When Sc_Ca (next to 12 Al and 4 Ca) in Al8YCa3 (space group P3m1) (1 in 9) is calculated with r2SCAN meta-GGA, the substitution energy is -0.25 eV.
We ran HISS on the Ti2Se(100) surface (space group C2/m) (13.7 Å film) (remark: doubtful: it includes the strain energy of another functional's geometry) and found that its surface energy is 1.06 J/m^2.
When the Mo3Ti(010) surface (space group P2_1/m) (8.8 Å film) is calculated with HSE06 hybrid DFT, the theoretical band gap is 0.00 eV.
We ran HSE06 hybrid DFT on Cr5B6 (space group Cmmm) and found that its average DOS within approximately ±0.4 eV of the Fermi level is 0.394 states/eV per atom.